MgCl₂, 2D sheet / r2SCAN / average two-dimensional elastic modulus E_2D: 33.92 N/m
Ga₅AlSe₃S₃, 2D sheet / PBE / average two-dimensional elastic modulus E_2D: 70.73 N/m
NbSn3S8, sheet / PBEsol / average two-dimensional elastic modulus E_2D: 60.24 N/m
SrBaF₂I₂, 2D sheet / PBEsol / average two-dimensional elastic modulus E_2D: 42.28 N/m
Sn₂Ge₂P₂IBr, 2D sheet / PBEsol / average two-dimensional elastic modulus E_2D: 63.36 N/m / mixing energy relative to isostructural SnGePI and SnGePBr sheets: 0.987 meV/atom
WSeTe, 2D sheet / PET-OMat-S (machine-learned potential) / average two-dimensional elastic modulus E_2D: 90.70 N/m
Ga₂Al₄Se₃S₃, 2D sheet / PET-OMat-S (machine-learned potential) / average two-dimensional elastic modulus E_2D: 68.79 N/m
TiS₃, 2D sheet / PET-OMat-S (machine-learned potential) / average two-dimensional elastic modulus E_2D: 88.14 N/m
C, 2D sheet / PBEsol (remark: doubtful: the k-mesh, or the interpolation on it, may be too coarse) / average two-dimensional elastic modulus E_2D: 199.9 N/m
B₃PN₂, 2D sheet / PBE / average two-dimensional elastic modulus E_2D: 207.8 N/m
WSe₂, 2D sheet / PET-OMAD-S+D3(BJ) (machine-learned potential) / average two-dimensional elastic modulus E_2D: 123.6 N/m
TaNbS4, sheet / optB88-vdW / average two-dimensional elastic modulus E_2D: 98.74 N/m